Computed values

| Formula | Symmetry | Case | Functional | Remark | Result | expt. |
|---|---|---|---|---|---|---|
| InGeSe | R3̄m, rhombohedral | - | HSE06 | - | calculated E_g (direct) 0.79 eV; calculated band gap in the presence of spin-orbit coupling 0.76 eV | - |
| (010)-oriented AlFeO₄ surface | P2₁/c, monoclinic | - | r²SCAN | - | specific surface energy 1.20 J/m^2 | - |
| BiY₄Se₂ | Cmcm, orthorhombic | neutral selenium vacancy | r²SCAN+rVV10 | - | net moment change per monovacancy (ΔM_vac) 0.00 μB | - |
| ZrSe₂ (zirconium diselenide) | P3̄m1, trigonal | chlorine substitutional on selenium | a hydrogen-like model (on r²SCAN+rVV10's band mass) | a hydrogen-like estimate | HSE06 donor charge transition level below the conduction band minimum 0.01 eV; HSE06 energy separation between the deepest defect level and the nearest band edge 0.01 eV | - |
| GaCuGeS₄ | I4̄, tetragonal | - | HSE06 | - | calculated electronic band gap 2.88 eV | - |
| ordered Hg₀.₂₅Zn₀.₇₅Te | Pmn2₁, orthorhombic | lithium substitutional on zinc | the study of a defect (r²SCAN+rVV10, against HSE06's band edges) | - | dopant defect formation energy with E_F at the centre of the gap -0.10 eV | - |
| Sn₂Ni₄Li₃ | P3̄m1, trigonal | - | r²SCAN | - | shear modulus 33 GPa; Young's modulus 89 GPa | - |
| Sc6Pd7Ga16 | Fm-3m | - | r²SCAN | - | compression modulus 114 GPa | - |
| Al₁₆PbSr₇Si₁₆O₆₄ | P3̄, trigonal | - | r²SCAN | - | calculated electronic band gap 5.48 eV | - |
| (110)-oriented AcGe₂ surface | I4₁/amd, tetragonal | - | r²SCAN | - | electron work function 3.40 eV | - |
| Pd8Au3 | C2/m | - | r²SCAN | the magnetic order is undecided | net magnetic moment μ 0.18 μB per atom | - |
| V₇IrCu₁₆Cs₈Se₃₂ | P1, triclinic | - | r²SCAN+rVV10 | - | V/N 25.9 Å3/atom | - |
| AlMg₂AgS₄ | I4̄2m, tetragonal | - | r²SCAN | - | mass density 2.96 g cm⁻³; signed distance to the hull of all other phases (positive above) 7 meV per atom; cohesive energy (E_coh) 3.99 eV per atom | - |
| (110)-oriented perovskite CrCaO₃ surface | - | - | HSE06, as a correction to r²SCAN | - | depth of the HSE06 conduction band minimum below the vacuum level 4.20 eV; HSE06-calculated ionization energy (IE) 6.32 eV | - |
| orthorhombic La-123 | - | - | r²SCAN+rVV10 | - | heat of formation -2.09 eV per atom | - |
| arsenopyrite-type FeAsTe | - | - | r²SCAN+rVV10 | - | mass density 8.07 g cm⁻³; signed distance to the hull of all other phases (positive above) -18 meV per atom; cohesive energy (E_coh) 3.65 eV per atom | density 7.98 g/cm³ (arsenopyrite type, 298 K, X-ray density) |